Computed values

Task: estimate the LDA result for ScIn2S4 (No. 74) (strained +4.5% in shear between [100] and [001]).
Answer: calculated band gap 0.00 eV

Task: estimate the HSE06 result for a freestanding sheet of TiSn3Se8.
Answer: calculated band gap 0.57 eV

Q: What does HSE06 give for Al7P5Sb2 (No. 160)?
A: The calculated band gap is 0.80 eV.

Q: What does PBEsol give for ZrTi2Pt3Si3 (No. 156) ((0001) biaxial strain, ε = -2%)?
A: The calculated band gap is 0.95 eV.

Q: What does rVV10 give for C18H16N4O2 (No. 2) (at p = 4 GPa)?
A: The calculated band gap is 1.38 eV.

Q: What does r2SCAN give for Zr3Ir2Cu (No. 123)?
A: The calculated band gap is 0.00 eV.

Task: estimate the vdW-DF-C09 result for 15R-zinc(II) sulfide.
Answer: calculated band gap 2.23 eV
In the lab, ZnS (β (cubic)) shows a band gap of 3.6 eV (direct).

Q: What does HSE03 give for 9R perovskite barium metasilicate ((0001) biaxial strain, ε = -1.5%)?
A: The calculated band gap is 5.54 eV.